First-principles data

According to r²SCAN on r²SCAN+rVV10 geometries, a Ti atom (in C6H18N3Ti; bonded to 3 N, and to 3 Ir of the surface) of the adsorbed product of the step Ti(NMe2)4 → Ti(NMe2)3* + NMe2* on clean (111) surface of iridium (0.98 nm⁻² coverage) (remark: the product may have lower forms) has a Bader charge of Ti (ground state) of 1.83 e, a Bader charge of Ti (with the core hole, counting its charge) of 1.47 e and an adsorbate's gain of Bader electrons with the core hole (which overstates the charge transfer) of 1.14. According to r²SCAN on r²SCAN+rVV10 geometries, a surface Ti atom (bonded to 5 N, and to O of the adsorbate; 0.2 Å above the adsorbate-free surface's top heavy atom) beside intact adsorbed HCHO on clean TiN(100) (0.86 nm⁻² coverage) has a Bader charge of Ti (ground state) of 2.01 e and a Bader charge of Ti (with the core hole, counting its charge) of 1.65 e.